{"formula": "PtY2O5", "sg": "P2_1/c", "case": "no spin", "xc": "DFT (r2SCAN)", "calculated smallest direct band-gap energy E_g,dir [eV]": 2.04}
{"formula": "Mn6CdLi7S7Br7", "sg": "R3", "xc": "r2SCAN+U+rVV10", "elastic shear modulus [GPa]": 12, "Young's modulus [GPa]": 32}
{"formula": "BiMn2Sb", "sg": "Pmmn", "xc": "DFT (r2SCAN)", "calculated E_g [eV]": 0.00}
{"formula": "CoAs", "sg": "P4/nmm", "xc": "r2SCAN+rVV10", "total magnetic moment per atom [μ_B/atom]": 0.00}
{"formula": "RaFe2O3(OH)2·9H2O", "sg": "P-1", "xc": "r2SCAN+U+rVV10", "mass density [g/cm^3]": 3.09, "E_hull (compound itself excluded from the hull) [meV per atom]": 33}
{"formula": "NbGa3B2", "sg": "P3m1", "xc": "DFT (r2SCAN)", "formation energy from the elements [eV per atom]": -0.30}
{"formula": "V6YS8", "sg": "P1", "xc": "DFT (r2SCAN)", "K_0 [GPa]": 68}
{"formula": "NaSrP", "sg": "P4/nmm", "xc": "DFT (r2SCAN)", "calculated E_g [eV]": 1.51}
{"formula": "Ru2SrSi", "sg": "Pnma", "xc": "DFT (r2SCAN)", "calculated E_g [eV]": 0.00}
{"formula": "BeMn4Cs2P4", "sg": "P-4m2", "xc": "r2SCAN+rVV10", "formation energy from the elements [eV per atom]": -0.52}
{"formula": "ZrMnSb", "sg": "F-43m", "xc": "DFT (r2SCAN)", "formation energy from the elements [eV per atom]": -0.30}
{"formula": "ScGe", "sg": "Cmcm", "xc": "the RPA on formation and cohesion (on r2SCAN's orbitals)", "RPA atomization energy per atom [eV per atom]": 4.73, "E_f (RPA) [eV per atom]": -0.83}
{"formula": "ZnPbCs2O4", "sg": "I-4", "case": "(100) surface plane", "xc": "DFT (r2SCAN)", "ionization potential (IP) [eV]": 3.81}
{"formula": "Re2BrCl7", "sg": "P21/c", "xc": "hybrid DFT (HSE06)", "calculated smallest direct band-gap energy E_g,dir [eV]": 2.45}
{"formula": "manganese(II) oxide", "sg": "P6_3/mmc", "case": "(10-10) surface plane", "xc": "r2SCAN+U", "ionization potential (IP) [eV]": 4.48}
{"formula": "Rb2Ba3Fe4WO13", "sg": "P63mc", "xc": "r2SCANh", "remark": "the magnetic order is undecided", "total magnetic moment per atom [μ_B/atom]": 0.00}